- monoclinic Sc3SiTe2 [No. 12]: DFT (r2SCAN) shear modulus μ 45 GPa, Young's modulus E 111 GPa
- 1T-ZrTe2, (0001)-oriented surface: DFT (r2SCAN) electron work function 5.02 eV
- tetragonal In2ZnCo [No. 136]: DFT (r2SCAN) ΔH_f -0.04 eV per atom
- tetragonal Sc2PS [No. 123]: DFT (r2SCAN) V/N 18.2 Å^3/atom
- rhombohedral MoKO2 [No. 166], temperature: 300: r2SCAN+U (remark: without scattering by spins) phonon thermal conductivity κ_ph in the direction where it is highest, from the Boltzmann equation with r2SCAN+U at 300 K 14.45 W/m-K, average lattice thermal conductivity of the isotopically pure crystal at 300 K (BTE, r2SCAN+U) 12.01 W/m-K, lattice thermal conductivity along the a axis at 300 K from the Boltzmann transport equation with r2SCAN+U 14.45 W/m-K, b-axis κ_L at 300 K from the phonon BTE with r2SCAN+U 14.45 W/m-K, r²SCAN+U Boltzmann transport lattice thermal conductivity κ_lat along [001] at 300 K 5.82 W/m-K
- TlYTe4 [P4/mcc]: r2SCAN+rVV10 bulk modulus B_0 40 GPa
- orthorhombic Ga6Rh [No. 68], (111)-oriented surface: DFT (r2SCAN) electron work function 4.29 eV
- Mo4C15O4N3Cl8 [Amm2], wavelength: 633, thickness: 10: DFT (r2SCAN) lowest of the three principal plasma energies 0.20 eV, intermediate-to-maximum principal plasma frequency ratio 0.47, spectral width of the transparent region above the lowest plasmon frequency 0.50 eV, optical reflectivity at a wavelength of 633 nm 36 %, plasmonic figure of merit −ε′/ε″ at 633 nm 0.82, L* colour parameter 67
- chalcopyrite SnMgAs2: r2SCAN+rVV10 bulk modulus B_0 55 GPa
- trigonal Ag4Sr3Ba3Te14 [No. 147]: r2SCAN+rVV10 ΔH_f -1.05 eV per atom
- orthorhombic ScHgCsSe3 [No. 63]: HSEsol ε_∞ 6.02, lowest optical phonon frequency ω_opt(Γ) 33 cm-1, highest optical phonon frequency for q → 0 including the nonanalytic term 269 cm-1
- tetragonal BiIn4Te2 [No. 141]: Meep, on r2SCAN+rVV10 ER of the wire-grid polarizer (WGP) at 193 nm 7.7 dB, wire-grid polarizer transmittance at 193 nm 24 %
- rhombohedral Ti2Li2O3 [No. 166]: DFT (r2SCAN) ΔH_f -2.35 eV per atom
- La2Ga3AlN6 [P1]: DFT (PBEsol) bulk modulus B_0 148 GPa
- beta-BiI, (20-1)-oriented surface: r2SCAN+rVV10 surface energy σ 0.13 J/m^2
- monoclinic WO3 [No. 14]: r2SCAN+U calculated E_gap 2.32 eV; vs experimental value: WO3 (γ, monoclinic I): band gap 2.6 eV (298 K)
- tetragonal ThBa10Te24 [No. 89]: r2SCAN+rVV10 with independent particles and HSE06's gap, at long wavelengths long-wavelength birefringence in the independent-particle approximation 0.694, static refractive index in the independent-particle approximation 2.93
- BeCo2O4 [P63mc]: Boltzmann equation in the hybrid HSE06 relative coherence contribution to the lattice thermal conductivity at 300 K (BTE, HSE06) 0.66 %, ratio of maximum to minimum directional lattice thermal conductivity at 300 K from the Boltzmann transport equation with HSE06 1.01, HSE06 lattice thermal conductivity along the least conductive direction at 300 K 57.6 W/m-K, mode-averaged relative phonon linewidth ⟨Γ/ω⟩ (HSE06 + BTE, 300 K) 0.26 %, direction-averaged lattice thermal conductivity κ_lat at 300 K from the HSE06 phonon BTE 57.81 W/m-K
- Mg3ZnO4 [Pm-3m]: DFT (r2SCAN) static relative permittivity 12.3
- tetragonal AlTc3Mo2W [No. 123]: DFT (r2SCAN) crystallographic density D_x 11.11 g/cm³, formation energy with respect to competing phases 27 meV atom⁻¹, energy of cohesion 6.13 eV per atom, density of states at the Fermi energy 0.44 per eV per atom
- orthorhombic PbCa2O4 [No. 55]: r2SCAN+rVV10 crystallographic density D_x 6.10 g/cm³, formation energy with respect to competing phases -46 meV atom⁻¹, energy of cohesion 5.11 eV per atom
- monoclinic PtSiP4 [No. 14]: DFT (r2SCAN) shear modulus μ 111 GPa, Young's modulus E 268 GPa
- monoclinic Pd3Ca7O12 [No. 5], gap: HSE06, wavelength: 190, period: 100, width: 30, height: 150: Meep, on r2SCAN with the gap of HSE06 ER of the wire-grid polarizer (WGP) at 190 nm 43.4 dB, wire-grid polarizer transmittance at 190 nm 26 %
- BeB6C [C2/m]: DFT (r2SCAN) R(58.4 nm) from TDDFT 39.5 %, R(30.4 nm) from TDDFT 1.22 %, absorption length at 58.4 nm (TDDFT) 6.9 nm, absorption length at 30.4 nm (TDDFT) 51.2 nm
- rhombohedral PbAc2Se [No. 166]: r2SCAN+rVV10 magnetic moment 0.00 Bohr magnetons per atom
- cubic Ta2O3N [No. 224]: DFT (r2SCAN) ΔH_f -2.18 eV per atom
- FeMoO3 [P-1]: r2SCAN+U V/N 11.3 Å^3/atom
- tetragonal Pd2S [No. 123]: DFT (r2SCAN) V/N 16.2 Å^3/atom
- orthorhombic TcMoB4 [No. 59], (001)-oriented surface: DFT (r2SCAN) surface energy σ 2.98 J/m^2
- tetragonal CuTcSc2 [No. 123]: DFT (r2SCAN) shear modulus μ 36 GPa, Young's modulus E 98 GPa
- Ge4Se3S [R3m], temperature: 300: r2SCAN+rVV10 maximum directional lattice thermal conductivity at 300 K from the Boltzmann transport equation with r2SCAN 6.65 W/m-K, average lattice thermal conductivity κ_L at 300 K without isotope scattering (Boltzmann transport equation, r2SCAN) 4.73 W/m-K, 4ph scattering rate Γ_4ph normalised by the total rate for heat-carrying modes at 300 K (BTE with r2SCAN force constants) 5.8 %, r2SCAN BTE mean free path Λ_50 at 50% thermal conductivity accumulation at 300 K 24.8 nm, aa component of the lattice thermal conductivity tensor at 300 K (BTE with r2SCAN force constants) 6.65 W/m-K, b-axis lattice thermal conductivity at 300 K from the Boltzmann transport equation with r2SCAN 6.65 W/m-K
- monoclinic TlSbO2 [No. 9]: DFT (r2SCAN) V/N 21.4 Å^3/atom